Computed values

With HISS + transition-state theory with a kT/h prefactor, we obtain for a Ge dangling bond (backed by three Ge) near the interface of GeO2 on Ge(111) (0.9 Å into the Ge from interface 2, total charge 0, reaction: Ge• + H2 → Ge-H + H) (remark: one path at one site in one model; the released atom ends up bonded, not free; not checked against measurements) a decadic logarithm of the forward rate constant in 1/s, corrected for zero-point energy, at 125 °C of -2.8, a decadic logarithm of the forward rate constant in 1/s, corrected for zero-point energy, at 400 °C of 3.8, a log10(k_rev/s⁻¹) with zero-point energy correction at 125 °C of 5.6 and a log10(k_rev/s⁻¹) with zero-point energy correction at 400 °C of 8.8. With HSE06+D3(BJ) + transition-state theory with a kT/h prefactor, we obtain for an S vacancy near the interface of an amorphous Al2O3 layer on a MoS2 monolayer (1.5 Å into the monolayer MoS2 from interface 1, total charge +2, reaction: H in the S vacancy + H on a nearby anion → the vacancy + H2) (remark: one path at one site in one model; a lower spin state wasn't relaxed; not checked against measurements) a decadic logarithm of the forward rate constant in 1/s, corrected for zero-point energy, at 125 °C of 5.2 and a decadic logarithm of the forward rate constant in 1/s, corrected for zero-point energy, at 400 °C of 8.6.